Computed values

r²SCAN gives Co2Ni3Al6 (space group P4/mmm) a density of 5.48 g/cm³, an energy above competing phases of 19 meV/atom, a cohesive energy of 4.68 eV/atom and a states at Fermi level of 0.28 per eV per atom.

r²SCAN gives MnCo2As (space group Cmcm, No. 63) a volume of 12.8 Å³/atom.

HSE06 gives RbAuS (space group Cmcm) a net magnetic moment of 0.00 μB/atom.

r2SCAN+U predicts that Ti7O10 (space group Cm, No. 8) has a largest atomic moment of 0.75 μB, a magnetisation of 0.04 T and a size of the spin polarisation at Fermi level of 57 %.

r2SCAN+U predicts that Ba3CoTa2O9 (space group P-3m1, No. 164) has a formation energy of -3.15 eV/atom.

r2SCAN+D4 predicts that Li2YBiI6 (space group P2_1/m, No. 11) has a net magnetic moment of 0.00 μB/atom.

r²SCAN predicts that ordered Ga0.5Al0.5Te (space group Pna2_1, No. 33) has a density of 4.43 g/cm³, an energy above competing phases of 156 meV/atom and a cohesive energy of 3.05 eV/atom.

r²SCAN predicts that CsAs4O6Cl (space group R-3m, No. 166) has an electronic permittivity by r2SCAN of 3.13.